DFT results

Task: estimate the optB86b-vdW result for a bilayer of MoSiGeN4 (N-Si-N-Mo-N-Ge-N from the bottom) on WSi2N4 in AbBcBbA AcCbCcA stacking (sites lettered from the bottom, anions in capitals, strained to a common lattice) (remark: not checked against measurements).
Answer: ΔE vs. AbBcBbA BaAcAaB stacking 80.50 meV per unit cell, vertical separation between the closest atomic planes of neighboring layers 3.463 angstrom and electrostatic potential jump from the vacuum below to the vacuum above -566.4 mV

Task: estimate the rev-vdW-DF2 result for an antiparallel bilayer of WGe2N4 in AbBcBbA AcCbCcA stacking (sites lettered from the bottom, anions in capitals) (remark: not checked against measurements).
Answer: ΔE vs. AbBcBbA BaAcAaB stacking 82.38 meV per unit cell and vertical separation between the closest atomic planes of neighboring layers 3.445 angstrom